DFT results

PBEsol predicts that BeSeO4 (I-4, tetragonal) has a ΔH_f of -1.39 eV atom⁻¹. Measurements on BeSeO4 (phase not stated) find a formation enthalpy of -892.4 kJ/mol (298 K). r²SCAN gives Mg3PI3 (Pm, monoclinic) a ΔH_f of -1.10 eV atom⁻¹. r²SCAN gives Ga2In2AlN5 (R-3m, rhombohedral) a ΔH_f of -0.23 eV atom⁻¹. PBEsol predicts that Ni3Cu2Pt (C2/m, monoclinic) has a ΔH_f of -0.01 eV atom⁻¹.